At the DFT-r2SCAN level, GaMn in Pmma, No. 51 shows a maximum magnetic moment on an individual atom of 3.49 μ_B, a magnetization of 0.00 T, an absolute spin polarisation at the Fermi level of 0.00 % and an energy by which FM order is favored over the best competing order of -75 meV per magnetic atom. Measurements on GaMn (L1_0, P4/mmm) find a saturation magnetisation of 0.78 T. At the r²SCAN+U level, Mo2O5 in C2/c shows a maximum magnetic moment on an individual atom of 1.52 μ_B, a magnetization of 0.00 T and an energy by which FM order is favored over the best competing order of -4.1 meV per magnetic atom.